r2SCAN+D3(BJ) predicts that a two-dimensional structure of Zn2CdSe3 (P2_1/m) (layer count 1) has an ionization energy of 6.26 eV.
HISS predicts that a slab cut parallel to the (11-20) plane of LuFrS2 (about 8 Å thick, orientation given in the ordered crystal's axes, with cesium in place of the outermost francium) has an ionization energy of 5.13 eV.
rVV10 gives a two-dimensional structure of NbOBr2 (C2) (layer count 1) an ionization energy of 5.84 eV.
MS-B86bl predicts that a two-dimensional structure of MoTaSe3Te (Cm) (layer count 1) has an ionization energy of 5.14 eV.
HISS+SOC gives the (001) surface of BaHfSe3 (Cmcm) (10.4 Å film) an ionization energy of 5.43 eV.
MS0 predicts that a two-dimensional structure of GaCl (C2/m) (layer count 2) has an ionization energy of 4.87 eV.
HSE06 predicts that the CdO(0001) surface (P6_3/m) (3.7 Å thick layer) has an ionization energy of 6.75 eV.
r2SCAN gives the ilmenite-type MnNaCl3(10-11) surface (5.4 Å thick layer) an ionization energy of 5.77 eV.